compound & symmetry & system & theory & remark & result \\
\hline
infinite-layer BaCuO2 & - & - & HSE & - & near-Fermi-level density of states (DOS, window half-width ≈ 0.4 eV) 0.146 states/eV per atom \\
IrSnS4 & P2/m, #10 & sheet, 2L & r2SCAN+D3(BJ) & - & ionization potential (IP) 5.9 eV \\
K2PdS2 & Immm & (100) surface, 9.0 Å film & HSE & doubtful: the run may have ended in a false, metastable or unconverged electronic or spin state & work function φ 2.5 eV \\
Ca2PdH4 & I4/mmm & - & HSE & - & computed largest gap near E_F 0.621 eV; computed occupied-unoccupied gap 0.621 eV \\
MgHfCuZn & F-43m, #216 & - & mBEEF & - & near-Fermi-level density of states (DOS, window half-width ≈ 0.4 eV) 0.352 states/eV per atom \\
HgP2 & P43212 & - & r²SCAN & - & effective mass of electrons 0.20 m_e \\
Li4Sr3Ge2N6 & C2/m, #12 & neutral Ge monovacancy, 45-atom simulation cell, with respect to the elemental phases & GGA-PBEsol & - & formation enthalpy 7.4 eV \\
Cu2O3 & Fdd2 & (010) surface, 8.9 Å film & HSE & - & computed E_g (direct) 1.573 eV \\
Ca2TiPt3Si4 & P-4m2 & neutral Pt vacancy (4-fold site), 30-atom cell, from the pure elements & GGA-PBEsol & - & formation enthalpy 3.8 eV \\
Si8C7Ge & F-43m & neutral C-on-Si antisite (4-fold site), 64-atom cell, from the pure elements & HSE & doubtful: it includes the strain energy of another functional's geometry & formation enthalpy 5.5 eV \\
rhombohedral BaCN2 & - & B atom occupying a C lattice site, 1 out of 12 & HSE & - & computed largest gap near E_F 1.742 eV; computed occupied-unoccupied gap 1.483 eV; net magnetic moment of the simulation cell (spin only) 1 μ_B; largest single-site spin moment (m_max) 0.273 μ_B \\
B2S2O9 & - & neutral O monovacancy (site 5 of 5) in a sheet, 52-atom simulation cell, with respect to the elemental phases & HSE & doubtful: it includes the strain energy of another functional's geometry & formation enthalpy 1.8 eV \\
Ti2CO & I41/amd & (110) surface, 6.0 Å film & SCAN+rVV10 & - & work function φ 3.4 eV \\
RhCoNiAl3(110) surface & P4mm, #99 & slab thickness = 8.2 Å & r²SCAN & doubtful: it includes the strain energy of another functional's geometry & surface energy σ 2.0 J m-2 \\
MnCoNi2 & I4/mmm & (100) surface, 5.2 Å film & HSE & doubtful: it includes the strain energy of another functional's geometry & surface energy σ 1.4 J m-2 \\
MoSi2-type Au2Al & - & Pd atom occupying an Al lattice site, 1 out of 9 & MGGAC & - & near-Fermi-level density of states (DOS, window half-width ≈ 0.4 eV) 0.256 states/eV per atom \\